Calculated properties

| formula | symmetry | case | method | remark | result |
|---|---|---|---|---|---|
| Nd-Ni-Al compound NdNiAl | P-62m, #189 | (0001) surface plane, top layer Ni2Al3, then Nd3Ni | r2SCAN | - | work function 4.53 eV |
| rubidium thulium oxide (RbTmO2) | R-3m, #166 | oxygen self-interstitial (O_{i}) | r2SCAN with HSE06 band edges | 4f levels left out | transition level above valence band (+1/0) 0.95 eV; transition level below conduction band (+1/0) 4.21 eV; transition level above valence band (0/-1) 3.23 eV; transition level below conduction band (0/-1) 1.92 eV; transition level above valence band (-1/-2) 3.25 eV; transition level below conduction band (-1/-2) 1.91 eV |
| Ag2Al2Se3S | C2 | N on Se's site, site 4c at 0.25 0.73 0.72 | DD-RSH-CAM | further charges may be stable | transition level above valence band (0/-1) 0.69 eV; transition level below conduction band (0/-1) 2.43 eV |
| Ba3SrMo4O16 | P1 | (001) surface, ending in Ba over O, from the bulk band edges | HSE06 | - | ionization energy 6.56 eV |
| nickel rhodium sulfide (Ni2RhS4) | Imma, #74 | (101) surface plane, top layer a half layer of Ni, then Ni and 3 S | r2SCAN | - | moment within spheres of topmost atoms (Ni) 0.82 μB |
| PtS2 (platinum disulphide) | R-3m, #166 | platinum self-interstitial (Pt_{i}) | HSE06 | - | transition level above valence band (+1/0) 0.33 eV; transition level below conduction band (+1/0) 1.43 eV; transition level above valence band (0/-1) 0.99 eV; transition level below conduction band (0/-1) 0.77 eV; transition level above valence band (-1/-2) 1.56 eV; transition level below conduction band (-1/-2) 0.20 eV |
| Ba-Pd-Au compound Ba6Pd2Au | C2/m, #12 | - | r2SCAN+rVV10 | - | magnetic moment 0.07 μB per atom |
| Sc-Pd-Zn compound ScPd2Zn3 | P6/mmm, #191 | (10-10) surface plane, top layer ScZn, then Pd | r2SCAN | - | work function 3.50 eV |
| Cu0.75Ag0.25AlSe2 | I-42d, #122 | chemically disordered alloy | r2SCAN | - | mean nearest neighbour distances (Cu–Se) 2.43 Å; mean nearest neighbour distances (Ag–Se) 2.62 Å |
| AgBiP2S6 | P-1, #2 | oxygen on the sulfur site (O_{S}), site 2i at 0.18 0.82 0.08, in the growth that favours it most | r2SCAN+rVV10 with HSE06 band edges | further charges may be stable | formation energy with Fermi level at valence band top (charge 0) 0.51 eV; formation energy with Fermi level at valence band top (charge -1) 3.13 eV; formation energy with Fermi level at valence band top (charge -2) 4.59 eV |
| strontium chromium nitride (Sr2CrN3) | P-1, #2 | - | r2SCAN with HSE06 band edges | only lower bounds | p type limit above valence band -0.41 eV; n type limit below conduction band -0.55 eV |
| zincite (zinc monoxide) | - | zinc–magnesium complex (Zn_{i}–Mg_{Zn}) | PBE0 | Mg_Zn–Zn_i(+2) has rearranged away from the named sites | binding energy (positive if they attract) (Mg_Zn(0) + Zn_i(+2) → Mg_Zn–Zn_i(+2)) 0.19 eV |